Computed values

ordered In0.5Ga0.5S (space group P-3m1, #164), point defect S_Ga (q = 0), 32-atom supercell at +0.75% equibiaxial strain parallel to (0001), pure elements as reservoirs | PET-OMAD-S+D3(BJ) (machine-learned potential) | formation energy: 1.81 eV
cubic CaF2, point defect V_Ca (q = 0), 24-atom simulation cell, Ca-rich chemical potentials | PET-OMat-S (machine-learned potential) | formation energy: 13.46 eV
Al2PSb (space group R3m), neutral P-on-Al antisite (next to 1 P and 3 Sb), 28-atom cell, from the pure elements | GGA-PBEsol | formation energy: 1.65 eV
tin molybdenum sulfide SnMo3S8 (space group P-6m2, #187), point defect V_S (q = 0) (site 3 of 4), 36-atom supercell, referenced to the pure elements | optB88-vdW (remark: doubtful: it includes the strain energy of another functional's geometry) | formation energy: 3.44 eV
InAlN2 (space group P3m1), neutral Al-on-In antisite, 36-atom cell, from the pure elements | SevenNet-l3i5+D3(BJ) (machine-learned potential) | formation energy: -3.31 eV
RhAl3 intermetallic (space group Pm-3m, #221), point defect V_Rh (q = 0), 32-atom simulation cell, Rh-rich chemical potentials | PET-OMat-S (machine-learned potential) | formation energy: 2.52 eV
ThB6 (space group Pm-3m), neutral B vacancy, 28-atom cell, B-rich | AM05 (remark: doubtful: it includes the strain energy of another functional's geometry) | formation energy: 2.02 eV
copper silver indium sulfide CuAgIn2S4 (space group P-4m2, #115), point defect V_Ag (q = 0), 32-atom supercell, referenced to the pure elements | GGA-PBEsol | formation energy: 0.59 eV